Calculations on YTlGeBr<sub>6</sub> (P312) with SevenNet-l3i5 (machine-learned potential) yield a bulk modulus of 12 GPa.
With r²SCAN, we obtain for BaSiCl6 (Fm-3m) a CBM effective mass of 0.59 m_e.
Calculations on SrMg<sub>2</sub>Bi<sub>2</sub> (P-3m1) with GGA-PBEsol yield a bulk modulus of 37 GPa.
Calculations on Sr<sub>3</sub>ZnMg<sub>3</sub>Si<sub>2</sub> (P-62m) (on the lattice of Sr3ZnAl3Si2) with r²SCAN yield an electronic density of states near the Fermi level (within about 0.2 eV) of 0.670 states/eV per atom.